First-principles data

- (101) face of alpha-cristobalite SiO2 carrying 4.9 hydroxyls per square nanometre as single silanols, O atom (in ClH2HfO2; bonded to H and Hf; one of 2 alike) of the adsorbed product of the step O-HfCl2(OH)* + H2O → O-HfCl(OH)2* + HCl (earlier: HfCl4 binds at O-H and loses Cl as HCl, then H2O replaces the grafted group's Cl with OH, releasing HCl), coverage 0.61 per nm²: PBEsol ΔSCF on r²SCAN+rVV10 geometries (remark: its lab check passed, but had no case like this; the product may have lower forms) O 1s core-level binding energy (CLBE, from the surface's pre-adsorption vacuum level, aligned to one measured peak) 537.97 eV, E_B(O 1s) − E_B(substrate O 1s) 0.03 eV